First-principles data

formula	system	method	result
isolated neutral K–Ti diatomic system	putative electronic ground state	scalar-relativistic r2SCAN	excitation energy from the lowest to the next electron configuration found at 2 Å 0.54 eV; excitation energy from the lowest to the next electron configuration found at 2.2 Å 0.47 eV; excitation energy from the lowest to the next electron configuration found at 2.4 Å 0.34 eV; excitation energy from the lowest to the next electron configuration found at 2.6 Å 0.23 eV; excitation energy from the lowest to the next electron configuration found at 2.8 Å 0.15 eV
isolated neutral B–Se diatomic system	putative electronic ground state	scalar-relativistic r2SCAN	excitation energy from the lowest to the next electron configuration found at 0.45 Å 0.65 eV; excitation energy from the lowest to the next electron configuration found at 0.5 Å 0.60 eV; excitation energy from the lowest to the next electron configuration found at 0.6 Å 0.53 eV; excitation energy from the lowest to the next electron configuration found at 0.7 Å 0.86 eV
isolated neutral As–Sr diatomic system	putative electronic ground state	scalar-relativistic r2SCAN	excitation energy from the lowest to the next electron configuration found at 1.2 Å 0.38 eV; excitation energy from the lowest to the next electron configuration found at 1.3 Å 0.81 eV; excitation energy from the lowest to the next electron configuration found at 2.2 Å 0.58 eV; excitation energy from the lowest to the next electron configuration found at 2.4 Å 0.04 eV
isolated neutral O–Re diatomic system	putative electronic ground state	scalar-relativistic r2SCAN	excitation energy from the lowest to the next electron configuration found at 0.2 Å 0.64 eV; excitation energy from the lowest to the next electron configuration found at 0.25 Å 0.55 eV; excitation energy from the lowest to the next electron configuration found at 0.35 Å 0.86 eV; excitation energy from the lowest to the next electron configuration found at 0.4 Å 0.51 eV; excitation energy from the lowest to the next electron configuration found at 0.45 Å 0.35 eV; excitation energy from the lowest to the next electron configuration found at 0.5 Å 0.12 eV